First-principles data

| Compound | Space group | System | Method | Remark | Result |
|---|---|---|---|---|---|
| cristobalite-like germanium diselenide | I-42d | H_i defect, chemical potentials referenced to the elemental phases | hybrid DFT (HSE06) | not checked against measurements | defect formation energy with EF halfway between the VBM and CBM 0.82 eV; lowest-formation-energy charge state at midgap 1 e; formation energy at the VBM for charge state +1 -0.42 eV; formation energy at the VBM for charge state -1 2.73 eV |
| isolated iron atom on a free-standing hexagonal BN monolayer with a quadruple vacancy, formed by removing one N atom and the three atoms bonded to it | - | landing site, 68 atoms in the sheet supercell | HSE06+rVV10 on r²SCAN+rVV10 geometries | - | E_HOMO vs. vacuum level on the side with the atom -6.52 eV; lowest unoccupied eigenvalue aligned to the electrostatic vacuum potential on the atom's side -4.60 eV |
| aqueous cleavage of the Sn-O bond of Sn(CH3)(OH)2-OSn(OH)2CH3 (a cluster model of a tin-oxo resist) by H2PO4⁻ | - | with 3 extra explicit water molecules and 1 M etchant, route where the new group first attaches to the metal | PBE0-D3(BJ)/SMD//B3LYP-D4 | this method missed its lab check; the metal has fewer neighbors than in many solids, so may react far more easily than its film; the metal may hold too few waters; ωB97M-V's barriers on metals are below measured ones; forms with a further bridge, which can be much lower, were left out | Gibbs free energy of activation ΔG‡ at 25 °C for the greatest climb from the reactants or any previously reached minimum 31.9 kJ mol⁻¹; log10 k (Eyring, per bond, k in s⁻¹, 25 °C, 1 M etchant) 7.2 |
| gaseous IrI3⁻ | - | doublet, anion of: iridium triiodide | ωB97X-D3(BJ) | a ground state's spin is unsure | shortest center-to-ligand Ir-I distance 2.521 Å; largest Ir–I separation between centre and ligand 2.549 Å; minimum bond angle θ(I–Ir–I) 96 deg; maximum I-Ir-I angle 168 deg |
| atomic O adsorbed on bare NiSi(010), in the setting Pnma, whose b is the shortest axis | - | coverage 0.89 per nm² | rev-vdW-DF2 | not checked against measurements; may include a relaxation of the slab itself; the thin slab distorts; the surface is metastable, as it has a lower form; a bond of the surface opens | E_slab+ads − E_slab − E_ads,free -6.74 eV; energy of adsorption from half an isolated O2 molecule -3.65 eV |
| Ru(chd)(CO)3 adsorbed on Ru(0001) precovered with 7.5 CO per nm² | - | 1.59 nm² cell, chd: 1,3-cyclohexadiene | r²SCAN+rVV10//rev-vdW-DF2 | the same calculation in rev-vdW-DF2 missed its lab check on clean surfaces | chemisorption or physisorption energy (negative if bound) -4.01 eV; ΔΔE_ads vs. clean surface (positive = weaker binding) 0.38 eV |
| bare TiSi2 (C54) (001) | - | tricarbonyl(trimethylenemethane)ruthenium adsorbed on a full inhibitor layer of trimethoxy(propyl)silane (bound by Si(nPr)(OMe)3 → SiC5H13O2* + CH3O*; 1.3 per nm²), 1.57 nm² supercell | r²SCAN+rVV10 | not checked against measurements; the slab has a lower form | E_ads of the molecule (negative = bound) -0.74 eV |
| gaseous Ni(MeCp)(allyl) | - | name: (allyl)(methylcyclopentadienyl)nickel | ωB97M-V//ωB97X-D3(BJ) | - | Ni 3d weight in the excess-electron MO of the relaxed anion 49 %; C 2p weight in the excess-electron MO of the relaxed anion 48 %; root-mean-square radius of the excess electron's orbital at the optimized anion geometry 1.9 Å |
| Ge-alloyed anatase TiO2 with 1 Ge on the Ti sublattice per 8 formula units | - | relaxed to zero stress, P-42m symmetry, referred to the ideal anatase cell with a ≤ b | PBEsol on r²SCAN+rVV10 geometries | this method missed its lab check | clamped-ion permittivity ε∞,a 6.46; b-axis optical permittivity 6.46; c-axis electronic dielectric constant 6.08 |
| clean copper (111) surface | - | reaction [C4H10N]* + HfCl4 → Cl* + [C4H10N]HfCl3 at a full inhibitor layer of butylamine (bound by BuNH2 → C4H10N* + ½ H2; 6.1 per nm²), less one molecule per cell,, at a gas pressure of 10 Pa, in a 1.48 nm² simulation cell | transition-state theory on rev-vdW-DF2//r²SCAN+rVV10 | not checked against measurements; from a constrained structure, not a true saddle; the top may be a constrained point on the way into the layer; with estimated vibrations | Arrhenius activation energy of the reaction from the adsorbed state at 250 °C 1.00 eV; log10 of the first-order rate constant for reaction of the adsorbed species, in s⁻¹, at 250 °C 3.1; log kb (base 10, backward reaction, s⁻¹) at 250 °C -1.4; log10 of the reaction probability per impingement at T = 250 °C -10.4 |
| anti-post-perovskite V3PN | - | - | TASK | not checked against measurements | ρλ along the a axis at constant λ 9.89 ×10⁻¹⁶ Ω m²; ρ₀λ product along b (constant mean free path approximation) 17.4 ×10⁻¹⁶ Ω m²; c-axis ρ₀λ figure of merit in the constant-mean-free-path approximation 9.92 ×10⁻¹⁶ Ω m²; direction-averaged ρ₀λ product (constant mean free path approximation) 11.6 ×10⁻¹⁶ Ω m² |
| gas-phase dissociative ionization e⁻ + Hdmpd → CH3C(CH)CH3⁺ (rearranged) + CH3CCH2 + 2 e⁻ | - | parent molecule: 2,4-dimethyl-1,3-pentadiene | PBE0-D3(BJ)//ωB97X-D3(BJ) | - | thermodynamic threshold energy at 0 K 11.66 eV |